Compound, Symmetry, Theory, Result
Y2O2Se, P-3m1, "derived from HSE06, and from the study of doping limits (r2SCAN, against HSE06's band edges)", span between the two doping limits 4.34 eV
MgKAs, "P4/nmm, tetragonal", DD-r2SCANH with spin-orbit coupling, computed band gap 2.50 eV